According to r2SCAN + spin-orbit coupling, Ba₅Sn₂Te₂ [Cmce] has a SOC-induced valence-band spin splitting of 0.00 meV, a linear spin-splitting coefficient for holes of 0.00 eV Å, an energy separation of the spin-split conduction bands of 0.00 meV and a conduction-band spin-splitting coefficient α of 0.00 eV Å.

At the r2SCAN+rVV10 level, Cs₂Zr₇CI₁₈ [R3̄] shows a zz component of the Cs electric-field-gradient tensor in its principal axis system of -1.16 ×10²¹ V/m², a η_Q(Cs) of 0.00, a Cs quadrupolar coupling magnitude of 0.096 MHz, a max. NQR freq. (Cs) of 0.021 MHz, a zz component of the C electric-field-gradient tensor in its principal axis system of 0.005 ×10²¹ V/m² and a η_Q(C) of 0.00.

At the r2SCAN+U level, FeV6Sb3O24 [R3] shows an average Bader volume per Fe atom of 7.5 Å3, an average Bader volume per V atom of 7.6 Å3, an average Bader volume per Sb atom of 8.7 Å3 and an average Bader volume per O atom of 17.0 Å3.

According to DFT (r2SCAN), ScIr₃ [I4/mmm] has a number of electrons in occupied 3d states per Sc atom of 1.9, a mean energy of the filled scandium 3d states measured from the Fermi level of -2.92 eV, a number of electrons in occupied 5d states per Ir atom of 7.9 and a mean energy of the filled iridium 5d states measured from the Fermi level of -3.06 eV.

According to DFT (r2SCAN), Ca₃AgC [P1̄] has a shear modulus of 10.9 GPa, a Young's modulus of 28.4 GPa, a Poisson's ratio σ of 0.30, a ρ_calc of 2.87 g/cc, a bulk modulus −V(∂P/∂V) of 22.4 GPa and a universal anisotropy of 1.7.

According to DFT (r2SCAN), Cs₂IrTe₃O₁₂ [C2/m] has a site-averaged Ir spin moment (incl. induced contributions) of 1 μ_B.

At the r2SCAN+U level, Rb₂NaPuBr₅ [Cmc2₁] shows an E_VBM − E_VBM(opposite spin) of 3.90 eV and a spin splitting between the conduction band edges of 0.34 eV.

According to r2SCAN+rVV10, Ag₂ZnSnTe₃S [Cm] has a number of electrons in occupied 5p states per Sn atom of 2.1, a number of electrons in occupied 5s states per Te atom of 1.8, a mean energy of the filled tellurium 5s states measured from the Fermi level of -11.60 eV, a number of electrons in occupied 5p states per Te atom of 4.6, a mean energy of the filled tellurium 5p states measured from the Fermi level of -2.93 eV and a number of electrons in occupied 3p states per S atom of 4.9.

According to DFT (r2SCAN), Sr₂Mg(BO₃)₂ [C2/m] has an electron band mass of 0.69 mₑ.

At the r2SCAN+rVV10 level, Tl₃LaPr₂Te₆ [C2/m] (remark: 4f levels left out) shows an energy above the convex hull of 0.0 meV atom⁻¹, a ρ_calc of 6.79 g/cc and an E_form (SOC) of -1.239 eV/atom.

At the DFT (r2SCAN) level, Cu₃Se₂ [R32] shows a bulk modulus of 74 GPa.

According to DFT (r2SCAN), LaRhP [I41md] has a bulk modulus of 124 GPa.

According to DFT (r2SCAN), LiC₂O₂ [C2/m] has a m*_DOS (electrons) of 9.0 mₑ, an effective conduction band density of states (300 K) of 6.8e+20 cm⁻³, a splitting between the lowest and second-lowest conduction bands of 0.54 eV, an effective mass (holes) of 1.7 mₑ, a hole DOS mass m_dh of 2.3 mₑ and a VB effective density of states at room temperature of 8.9e+19 cm⁻³.

At the r2SCAN+U level, Li₂MnSnO₄ [I4̄m2] shows an energy above the convex hull of 25 meV atom⁻¹, a ρ_calc of 5.02 g/cc and an E_form (SOC) of -2.066 eV/atom.

At the DFT (r2SCAN) level, Sc₄Pt₂In [P6₃/mmc] shows a L* value of 72, an a* (CIELAB colour) of 5, a CIELAB b* (+ yellow, − blue) of 8 and a C* of 9.

According to DFT (r2SCAN), Co₃GaGe₂ [P6/mmm] has a minimum cobalt–germanium bond distance d_min of 2.40 Å and a minimum cobalt–gallium bond distance d_min of 2.48 Å.